First-principles data

formula & symmetry & functional & formation energy per atom [eV per atom] \\
\hline
strontium protactinium phosphide Sr$_{2}$PaP$_{3}$ & #12 & r2SCAN+rVV10 & -1.4 \\
La2YC2 & P-3m1 & r2SCAN & -0.3 \\
mercury gallium sulfide HgGa$_{2}$S$_{2}$ & #164 & r2SCAN+rVV10 & -0.5 \\
lanthanum platinum oxide LaPt$_{2}$O$_{4}$ & #88 & r2SCAN & -1.8 \\
CdSiSb$_{2}$ & #115 & r2SCAN+rVV10 & 0.1 \\
hafnium nitride Hf$_{4}$N & #221 & r2SCAN & -0.8 \\
ZnIn$_{2}$GeN$_{4}$ & #31 & r2SCAN+rVV10 & -0.3 \\
Ga$_{4}$GeS$_{4}$ & #82 & r2SCAN+rVV10 & -0.7 \\